First-principles data

Task: estimate the DFT (PBEsol) result for Mg-Sn co-doped wurtzite AlN with 16.7% Mg and 16.7% Sn on the cation sites (fully relaxed, single Al32Mg8Sn8N48 SQS, single domain) (remark: not checked against measurements).
Answer: C11 307 GPa, C12 120 GPa, C13 98 GPa, C33 288 GPa and C44 87 GPa

Task: estimate the DFT (PBEsol) result for Ca-Hf co-doped wurtzite AlN with 8.33% Ca and 8.33% Hf on the cation sites ((0001) film, 0% epitaxial strain, one Al40Ca4Hf4N48 SQS supercell, single-domain state) (remark: not checked against measurements).
Answer: C11 309 GPa, C12 135 GPa, C13 116 GPa, C33 265 GPa and C44 93 GPa

Task: estimate the r2SCAN meta-GGA result for Zn-substituted wurtzite GaN, 12.5% on cation sites, with 4.17% of N sites vacant to compensate (fully relaxed, single Ga42Zn6N46 SQS, single domain) (remark: not checked against measurements).
Answer: C11 310 GPa, C12 119 GPa, C13 89 GPa, C33 343 GPa and C44 81 GPa

Task: estimate the DFT (PBEsol) result for polar o-ZrO2 with 6.25% of the cations replaced by Lu and 1.56% of the O sites left vacant as compensation (zero stress, single Zr30Lu2O63 SQS, single domain, axis 1 ∥ long axis, axis 3 ∥ P (fluorite reference)) (remark: not checked against measurements).
Answer: C11 351 GPa, C22 365 GPa, C33 361 GPa, C23 126 GPa, C13 114 GPa and C12 144 GPa

Q: What does r2SCAN+rVV10 give for wurtzite AlN with Er on 8.33% of the cation sites (stress-free, one quasi-random Al44Er4N48 cell, single domain) (remark: not checked against measurements)?
A: The C11 is 362 GPa, the C12 is 142 GPa, the C13 is 116 GPa, the C33 is 330 GPa and the C44 is 110 GPa.

Task: estimate the r2SCAN+rVV10 result for wurtzite ZnO alloyed with Mg at 33.3% of the cation sites ((0001) film, -1% epitaxial strain, one Zn32Mg16O48 SQS supercell, single-domain state) (remark: not checked against measurements).
Answer: C11 211 GPa, C12 128 GPa, C13 113 GPa, C33 220 GPa and C44 39 GPa

Q: What does DFT-LDA give for polar orthorhombic ZrO2 whose cation sites are 6.25% La and 3.12% Ce, with 1.56% of the O sites vacant to compensate (zero stress, single Zr29La2CeO63 SQS, single domain, axis 1 ∥ long axis, axis 3 ∥ P (fluorite reference)) (remark: not checked against measurements)?
A: The C11 is 358 GPa, the C22 is 364 GPa, the C33 is 366 GPa, the C23 is 133 GPa, the C13 is 132 GPa and the C12 is 152 GPa.

Q: What does r2SCAN+rVV10 give for polar orthorhombic Hf0.5Zr0.5O2 (Pca2₁) with N on 3.12% of anion sites, charge-compensated by vacancies on 1.56% of O sites (ε_biax = +2%, (001) film, one Hf16Zr16O61N2 SQS, monodomain, axes: 1 long, 3 along P (P = 0 in fluorite)) (remark: not checked against measurements)?
A: The C11 is 283 GPa, the C22 is 371 GPa, the C33 is 367 GPa, the C23 is 114 GPa, the C13 is 82 GPa and the C12 is 89 GPa.

Task: estimate the r2SCAN meta-GGA result for Hf0.5Zr0.5O2, polar orthorhombic phase (Pca21) (ε_biax = -1%, (011) film, one Hf16Zr16O64 SQS, monodomain, axes: 1 long, 3 along P (P = 0 in fluorite)) (remark: not checked against measurements).
Answer: C11 411 GPa, C22 420 GPa, C33 405 GPa, C23 139 GPa, C13 124 GPa and C12 162 GPa

Q: What does DFT-LDA give for wurtzite Al0.75Sc0.25N alloyed with Y at 16.7% of the cation sites (fully relaxed, single Al28Sc12Y8N48 SQS, single domain) (remark: not checked against measurements)?
A: The C11 is 264 GPa, the C12 is 152 GPa, the C13 is 135 GPa, the C33 is 178 GPa and the C44 is 90 GPa.

Q: What does HSE06 hybrid DFT give for polar o-ZrO2 with 3.12% of the cations replaced by Ca and 1.56% of the O sites left vacant as compensation (zero stress, single Zr31CaO63 SQS, single domain, axis 1 ∥ long axis, axis 3 ∥ P (fluorite reference)) (remark: not checked against measurements)?
A: The C11 is 339 GPa, the C22 is 389 GPa, the C33 is 389 GPa, the C23 is 129 GPa, the C13 is 102 GPa and the C12 is 133 GPa.

Q: What does DFT (PBEsol) give for wurtzite AlN alloyed with B at 8.33% of the cation sites ((0001) film, -2% epitaxial strain, one Al44B4N48 SQS supercell, single-domain state) (remark: not checked against measurements)?
A: The C11 is 434 GPa, the C12 is 171 GPa, the C13 is 115 GPa, the C33 is 421 GPa and the C44 is 109 GPa.

Q: What does DFT-LDA give for polar orthorhombic (Pca21) ZrO2 with Ga on 6.25% of the cation sites and Ta on 6.25% of the cation sites (stress-free, one quasi-random Zr28Ga2Ta2O64 cell, single domain, axis 1 the long one and 3 along the polarization as counted from fluorite) (remark: not checked against measurements)?
A: The C11 is 366 GPa, the C22 is 379 GPa, the C33 is 377 GPa, the C23 is 130 GPa, the C13 is 115 GPa and the C12 is 146 GPa.

Task: estimate the DFT-LDA result for polar o-HfO2 with 3.12% of the cations replaced by Ca and 1.56% of the O sites left vacant as compensation (ε_biax = +2%, (001) film, one Hf31CaO63 SQS, monodomain, axes: 1 long, 3 along P (P = 0 in fluorite)) (remark: not checked against measurements).
Answer: C11 323 GPa, C22 378 GPa, C33 358 GPa, C23 117 GPa, C13 101 GPa and C12 109 GPa

Q: What does DFT-LDA give for polar orthorhombic (Pca21) Hf0.5Zr0.5O2 with Zn on 3.12% of the cation sites and compensating vacancies on 1.56% of the O sites ((001) film at +2% biaxial strain, one quasi-random Zr16Hf15ZnO63 cell, single domain, axis 1 the long one and 3 along the polarization as counted from fluorite) (remark: not checked against measurements)?
A: The C11 is 304 GPa, the C22 is 367 GPa, the C33 is 350 GPa, the C23 is 116 GPa, the C13 is 98 GPa and the C12 is 102 GPa.

Task: estimate the r2SCAN+rVV10 result for Ca-Sn co-doped wurtzite GaN with 8.33% Ca and 8.33% Sn on the cation sites (fully relaxed, single Ga40Ca4Sn4N48 SQS, single domain) (remark: not checked against measurements).
Answer: C11 307 GPa, C12 127 GPa, C13 103 GPa, C33 318 GPa and C44 80 GPa

Task: estimate the r2SCAN meta-GGA result for wz-AlN with Y on 25% of all cation sites, ordered into alternate cation layers along c (Al36Y12N48 periodic cell, no epitaxial constraint, relaxed lattice, free of domain walls) (remark: not checked against measurements).
Answer: C11 278 GPa, C12 121 GPa, C13 114 GPa, C33 276 GPa and C44 65 GPa

Q: What does r2SCAN meta-GGA give for wurtzite AlN with Zn on 16.7% of the cation sites and Si on 16.7% of the cation sites ((0001) film at -3% biaxial strain, one quasi-random Al32Zn8Si8N48 cell, single domain) (remark: not checked against measurements)?
A: The C11 is 441 GPa, the C12 is 180 GPa, the C13 is 113 GPa, the C33 is 464 GPa and the C44 is 101 GPa.

Task: estimate the r2SCAN meta-GGA result for Li-Ta co-doped wurtzite AlN with 8.33% Li and 8.33% Ta on the cation sites (fully relaxed, single Al40Li4Ta4N48 SQS, single domain) (remark: not checked against measurements).
Answer: C11 339 GPa, C12 133 GPa, C13 106 GPa, C33 247 GPa and C44 107 GPa

Q: What does r2SCAN+rVV10 give for polar o-ZrO2 with 3.12% of the cations replaced by Ca and 1.56% of the O sites left vacant as compensation (ε_biax = 0%, (001) film, one Zr31CaO63 SQS, monodomain, axes: 1 long, 3 along P (P = 0 in fluorite)) (remark: not checked against measurements)?
A: The C11 is 362 GPa, the C22 is 373 GPa, the C33 is 369 GPa, the C23 is 124 GPa, the C13 is 113 GPa and the C12 is 145 GPa.

Q: What does DFT (PBEsol) give for polar orthorhombic (Pca21) HfO2 with Ti on 6.25% of the cation sites ((001) film at +2% biaxial strain, one quasi-random Hf30Ti2O64 cell, single domain, axis 1 the long one and 3 along the polarization as counted from fluorite) (remark: not checked against measurements)?
A: The C11 is 211 GPa, the C22 is 353 GPa, the C33 is 349 GPa, the C23 is 104 GPa, the C13 is 58 GPa and the C12 is 58 GPa.

Task: estimate the HSE06 hybrid DFT result for wurtzite Ga0.75Sc0.25N with compensating vacancies on 4.17% of the cation sites and compensating vacancies on 4.17% of the N sites (stress-free, one quasi-random Ga34Sc12N46 cell, single domain) (remark: not checked against measurements).
Answer: C11 256 GPa, C12 104 GPa, C13 86 GPa, C33 248 GPa and C44 65 GPa

Task: estimate the DFT-LDA result for polar o-ZrO2 with 6.25% of the cations replaced by Y and 1.56% of the O sites left vacant as compensation (ε_biax = -1%, (001) film, one Zr30Y2O63 SQS, monodomain, axes: 1 long, 3 along P (P = 0 in fluorite)) (remark: not checked against measurements).
Answer: C11 407 GPa, C22 387 GPa, C33 390 GPa, C23 142 GPa, C13 143 GPa and C12 187 GPa

Q: What does DFT-LDA give for HfO2, polar orthorhombic phase (Pca21) (film orientation (011), biaxial strain +1%, domain state: single, tensor axes: 1 = long axis, 3 = P direction from the fluorite reference) (remark: not checked against measurements)?
A: The C11 is 399 GPa, the C22 is 404 GPa, the C33 is 394 GPa, the C23 is 132 GPa, the C13 is 121 GPa and the C12 is 155 GPa.